Computed values

| Crystal | Symmetry | Functional | Result |
|---|---|---|---|
| Y4RhSe2 | Cmcm | r²SCAN+rVV10 | net magnetic moment 0.0 μB/atom |
| BaBi6O4(AsO4)4 | P-1 | r²SCAN shifted to the HSE06 gap+SOC | onset of direct absorption at 1 per μm 4.22 eV; calculated onset above band gap 0.03 eV; onset of direct absorption at 10 per μm 4.44 eV; direct absorption at 589 nm 0.00 per μm; efficiency of an ideal solar cell 0.5 μm thick by direct absorption 0.0 % |
| Y2NiAs | Amm2, No. 38 | DFT-r2SCAN | electrons per atom (filled shells, As 4p) 4.0; band centre from the Fermi level (filled shells, As 4p) -3.69 eV |
| Ca2CuSn2 | C2/m, No. 12 | DFT-r2SCAN | calculated band gap with spin-orbit coupling 0.00 eV |
| Rb3Sc2Br9 | P63/mmc, No. 194 | r²SCAN+rVV10 | nearest neighbours (Sc–Br) 2.54 Å; nearest neighbours (Rb–Br) 3.68 Å |
| SrLa4Se5 | C2/m, No. 12 | r²SCAN+rVV10 | states at the Fermi level 0.50 per eV per atom |
| Na2Ag2NpS4 | C2/m, No. 12 | DFT-r2SCAN | mean electron effective mass 6.20 m_e |
| BaAg2In3 | C2/m | DFT-r2SCAN | resistivity times mean free path along worst axis 57.3 ×10⁻¹⁶ Ω m² |